First-principles data

Cl dopant at the O site of amorphous Ga-Zn-O with cation ratio Ga:Zn = 1:2, at an O site originally bonded to Ga at 1.86 Å, Ga at 1.88 Å, Zn at 1.96 Å by r2SCAN (remark: a learned potential made the glass; not checked against measurements; one site in one model; in a larger cell the conduction band may take its electrons; includes a lasting rearrangement of the glass) -> (-/+) level's depth below the conduction band minimum -0.64 eV
beta-silicon nitride, C_N-Hᵢ complex, on the N site with 3 Si neighbours at a mean 1.73 Å, net spin 0 μB at charge +2 and 1 μB at charge +1, in a metastable form at charge +1 by HISS (remark: one charge is never the lowest (negative U); the pair isn't bound at some charges; one vibration describes it poorly; such barriers missed their lab check, and real ones can be far lower) -> Eb,n (classical, CC diagram, q = +2 before capture) 2.46 eV, Eb,p (classical, CC diagram, q = +1 before capture) 0.31 eV
monoclinic HfO2 (P21/c), Lu on Hf's site next to S on O's site, charge +3, on the O site with 3 Hf at 2.04 to 2.14 Å, atom: O with 1 S at 1.58 Å, 1 Hf at 2.21 Å and 1 Lu at 2.33 Å, 1.6 Å from the defect by PBEsol ΔSCF on r²SCAN geometries (remark: such values missed their lab check) -> ΔEB(O 1s) relative to the same site in the perfect lattice 3.00 eV, O 1s core-level shift with respect to the site-averaged pristine bulk value 2.76 eV
α-Al2O3 (R-3c), Ga on Al's site next to N on O's site, charge 0, spin 1/2, about C1 symmetry, nucleus: Al with 5 O at 1.84 to 2.02 Å and 1 N at 2.03 Å, 2.03 Å from the atom with the most spin by HSE06 -> ²⁷Al CQ -2.79 MHz, EFG asymmetry parameter η 0.79, Voronoi atomic spin population ρ 0.011 electrons, Np↑ − Np↓ in the atom's PAW sphere 0.003 electrons, integrated d spin density inside the atomic PAW sphere 0.003 electrons
diamond cubic silicon, Ga_Si-Pt_Si complex, charge 0, spin 1/2, about Cs symmetry, nucleus: Si with 4 Si at 2.35 to 2.36 Å, 5.88 Å from the atom with the most spin, mean of 2 alike by DD-PBE0 on HSE06 geometries -> Voronoi atomic spin population ρ 0.029 electrons
ordered Ga₀.₅Al₀.₅Sb (P-4m2), point defect Ni_Ga, an ordered alloy by HSE06 (remark: a charge may not be stable; this method missed its lab check) -> lowest stable defect charge state -2 e
zircon-type ZrSiO₄, point defect Y_Zr, charge +1, spin 1, about C1 symmetry, nucleus: Zr with 8 O at 2.06 to 2.31 Å, 7.08 Å from the atom with the most spin by r²SCAN on HSE06 geometries (remark: the isotropic part is numerically unsure by about 3 MHz; the isotropic part lacks core polarization; in a test radical the isotropic part was over 25% off the all-electron value) -> ⁹¹Zr isotropic hyperfine coupling constant 4.34 MHz
V_O in amorphous In-Ga-Zn-O (In:Ga:Zn = 3:1:1 at. ratio), mean over 3 sites with 2 In + 1 Ga around the O site by HSE06 (remark: a learned potential made the glass; not checked against measurements) -> lowest single-hop migration barrier of the vacancy in charge state +2 0.41 eV
transition state in the aqueous cleavage of the Si-Si bond of SiH2(SiH3)-SiH3 (a cluster model of silicon) by water, no further explicit waters, etchant at 1 mol/L, direct path with no adduct; at this point: Si-O forms, Si-Si breaks and H transfer by B3LYP-D4/C-PCM -> distance between the central Si and the leaving Si 3.056 angstrom, magnitude of the imaginary wavenumber 248 cm^-1, r(Si–O, forming) 1.819 angstrom, entering group–reaction centre–leaving group angle 75 °
H interstitial in amorphous Sn-Zn-O (Sn:Zn = 1:2), Fermi level at the conduction band minimum, against ½H2 by r2SCAN (remark: a learned potential made the glass; the activation energy is too high, to judge by measurements on In-Ga-Zn oxides) -> standard deviation among samples of the sum E_f(most stable site) + long-range Em, charge +1 0.12 eV
AbC AbC-stacked parallel MgBr₂-on-SnSe₂ heterobilayer, sites lettered from the bottom, anions in capitals, strained to a common lattice by optB86b-vdW (remark: not checked against measurements) -> electrostatic potential difference (vacuum above minus vacuum below) 151.6 mV, frequency of the shearing vibration between rigid layers 14.7 cm^-1, layer-breathing mode (LBM) frequency for rigid layers 28.9 cm^-1
amorphous oxide with a metal composition of In:Ga:Zn = 3:2:1, O atom (bonded to 3 In; 2.95 Å from the defect) at an O vacancy with one H 2.8 Å away (charge -1; as H on metal; the missing O was bonded to 4 In; the metals nearest to the vacant site are In at 1.7 Å, In at 2.0 Å, In at 2.2 Å, In at 2.4 Å and Ga at 3.4 Å) by LAK on r²SCAN geometries (remark: such values missed their lab check; a learned potential made the glass; it may ionize in a larger cell; metals trap two of the electrons, and in HSE06 such forms are almost never as stable as charge +1) -> ¹⁷O quadrupolar coupling constant C_Q 5.41 MHz